Simulation summary

Sc2Se3 (Immm) by RPA@r²SCAN => formation energy -1.37 eV/atom